Simulation summary

Cu4NiSi2S7 in C2 by PBE => formation enthalpy -0.43 eV per atom
EuIn in Pm-3m by r2SCAN => G 19.3 GPa, modulus of elasticity in tension 49 GPa